Computed values

We ran DFT (r2SCAN) on EuAlF5 [Immm] and found that its 2p-projected electron count per F site in the occupied bands is 5.6 and its VBM-referenced center of mass of the occupied F 2p partial DOS is -8.25 eV.

When Ba2PtCu6Ga [R-3m] is calculated with DFT (r2SCAN), the 4s-projected electron count per Ga site in the occupied bands is 1.4, the occupied Ga 4s band center relative to the Fermi level is -7.27 eV, the 4p-projected electron count per Ga site in the occupied bands is 3.3 and the occupied Ga 4p band center relative to the Fermi level is -2.83 eV.